With r²SCAN, we obtain for MgPd$_{2}$Zn (P4/mmm) (ordering with P4/mmm symmetry, 33% of pairs unlike) (remark: doubtful: the k-mesh, or the interpolation on it, may be too coarse) a density of states N(E) averaged over approximately E$_{F}$ ± 0.4 eV of 0.330 states/eV per atom.

With vdW-DF-C09, we obtain for V$_{2}$Sn$_{3}$S$_{3}$Se$_{7}$ (P3m1) (lattice parameters set to V$_{2}$Pt$_{3}$S$_{3}$Se$_{7}$ values) a calculated bandgap energy of 0.00 eV.

Calculations on TiRu$_{4}$Al$_{3}$ (Cmcm) with BEEF-vdW (remark: doubtful: the average over energy may be far from the value at the Fermi level itself, and can even change the other way) yield a density of states N(E) averaged over approximately E$_{F}$ ± 0.4 eV of 0.685 states/eV per atom.

Calculations on PdS5 (C2/m) with HSE yield a calculated minimum direct band gap of 1.323 eV.

Calculations on Sr$_{2}$VO$_{3}$ (C2/m) with PET-OMat-S (machine-learned potential) yield a B$_{0}$ of 101 GPa.

With GGA-PBEsol, we obtain for Zr$_{3}$Pt$_{4}$P$_{4}$ (I$\bar{4}$2m) a lowest optical-branch frequency at the BZ center (negative for an imaginary mode) of 55.54 cm⁻¹.

Calculations on V$_{2}$Au (C2/m) (-0.5% biaxial strain parallel to (100)) with HISS yield a density of states N(E) averaged over approximately E$_{F}$ ± 0.2 eV of 0.524 states/eV per atom, an E$_{strain}$ of 0.702 meV/atom and an average in-plane stress (tensile positive) of -1.414 GPa.

With HSE, we obtain for AgGa$_{5}$ (I4/mcm) (remark: without LO-TO splitting) a top zone-centre optical mode of 205 cm⁻¹.

Calculations on Zn2Cd3SeTe4 (Cm) with HSE yield a calculated minimum direct band gap of 1.640 eV.

With PBEsol+DMFT, we obtain for triiron aluminide (I4/mmm) a largest long-lived d-shell local moment in the paramagnetic state of 2.199 Bohr magnetons and a maximum short-time (τ = 0) d-shell moment of 2.531 Bohr magnetons.

With r²SCAN, we obtain for La6BiSbO6 (Cm) a formation energy of -3.11 eV per atom.

With SCAN, we obtain for Hg$_{3}$PbTe$_{4}$ (Pm$\bar{3}$m) (remark: doubtful: it includes the strain energy of another functional's geometry) a formation energy of -0.07 eV per atom.

Calculations on Fe7Pd (I4/mmm) (on the lattice of Fe7Ni) with r²SCAN yield a density of states N(E) averaged over approximately E$_{F}$ ± 0.2 eV of 0.396 states/eV per atom, a DOS spin polarization near E$_{F}$ of -40.55 %, a maximum local spin moment of 2.934 Bohr magnetons and an orbital magnetic moment of the most magnetic element of 0.042 Bohr magnetons.

Calculations on VFeCoGa (F-43m) (+1.6% uniaxial strain along [001], other dimensions held) with r²SCAN (remark: doubtful) yield a density of states N(E) averaged over approximately E$_{F}$ ± 0.2 eV of 0.682 states/eV per atom, a mean carrier speed at the Fermi energy of 2.101 10⁵ m/s, a DOS spin polarization near E$_{F}$ of 30.97 %, a maximum local spin moment of 1.344 Bohr magnetons, an E$_{strain}$ of 1.917 meV/atom and a tension-positive uniaxial stress of 3.327 GPa.

Calculations on ULi2S3 (C2/m) with r²SCAN yield a maximum local spin moment of 2.047 Bohr magnetons.

Calculations on orthorhombic perovskite YbGaO$_{3}$ with HSE (remark: doubtful: it includes the strain energy of another functional's geometry) yield a formation energy of -2.23 eV per atom.

With HSE12s, we obtain for chalcopyrite magnesium germanium arsenide a calculated minimum direct band gap of 1.560 eV.

With PBEsol+DMFT, we obtain for Y2ScFe9 (R-3m) a largest long-lived d-shell local moment in the paramagnetic state of 1.606 Bohr magnetons, a maximum short-time (τ = 0) d-shell moment of 2.291 Bohr magnetons and a quasiparticle mass enhancement 1/Z of 3.338.

Calculations on AuCuSO (R3m) (lattice parameters set to LaCuSO values) with EV93 yield a density of states N(E) averaged over approximately E$_{F}$ ± 0.2 eV of 0.680 states/eV per atom and a mean carrier speed at the Fermi energy of 2.827 10⁵ m/s.

Calculations on V$_{3}$Cr$_{3}$Ge$_{2}$ (Pmm2) with GGA-PBEsol yield a density of states N(E) averaged over approximately E$_{F}$ ± 0.2 eV of 0.474 states/eV per atom.

Calculations on Mg$_{2}$Hf$_{2}$SbAs (Cmcm) with HSE yield a calculated bandgap energy of 0.00 eV.

Calculations on NiAg$_{8}$ (I4/mmm) (strained +2.25% in shear between [001] and [100]) with EAM (force field) yield an E$_{strain}$ of 1.388 meV/atom and a τ of 1.193 GPa.

Calculations on RuPt6Ag3 (P3m1) with MACE-MPA-0 (machine-learned potential) yield a lowest optical-branch frequency at the BZ center (negative for an imaginary mode) of 13.78 cm⁻¹.

Calculations on Mg$_{2}$Hg$_{2}$ZnSe$_{5}$ (Imm2) (lattice parameters set to Mg$_{2}$Cd$_{2}$ZnSe$_{5}$ values) with B3LYP yield a calculated bandgap energy of 1.93 eV.

With r²SCAN, we obtain for TaPd (P4/nmm) (under uniaxial strain of +2% in the [100] direction) a density of states N(E) averaged over approximately E$_{F}$ ± 0.2 eV of 0.530 states/eV per atom, a mean carrier speed at the Fermi energy of 4.597 10⁵ m/s, an E$_{strain}$ of 2.172 meV/atom and a tension-positive uniaxial stress of 2.212 GPa.

With GGA-PBEsol, we obtain for PtAgF4 (C2/m) an atomic volume of 15.1 Å³/atom.

Calculations on VAg$_{6}$In (P4/mmm) with r²SCAN+rVV10 (remark: not the ground state) yield a total magnetic moment per atom of 0.41 Bohr magnetons per atom.

Calculations on CdHg2Te3 (P-3m1) with GGA-PBEsol (remark: doubtful) yield a density of states N(E) averaged over approximately E$_{F}$ ± 0.2 eV of 0.498 states/eV per atom.

With HSE, we obtain for Au6CuAl2 (C2/m) (+3.6% biaxial strain in the (001) plane) a calculated bandgap energy of 0.00 eV.

With GGA-PBEsol, we obtain for ScPtAgAl (F$\bar{4}$3m) (lattice parameters set to ScPtCuAl values) a B$_{0}$ of 200 GPa.

With HSE, we obtain for silicon (C2/m) a lattice constant a of 13.84 Å, a unit-cell parameter b of 3.843 Å, a lattice parameter c of 6.330 Å, a calculated density of 2.232 g/cm3, a mean NN distance of 2.337 Å and a lattice angle β of the conventional cell of 96.86 degrees. In the lab, Si (diamond type, Fd-3m) shows a density of 2.33 g/cm³.

Calculations on alpha-B2O3 (P3121) (started as P31) with r²SCAN yield a relative energy vs. the P3121 polymorph of -0.01 meV/atom.